Calculated properties

[r²SCAN+rVV10] Ag2PbTe3 [Imm2], elements: Ag and Pb: ΔE for the lowest-energy Ag↔Pb site swap = 0.53 eV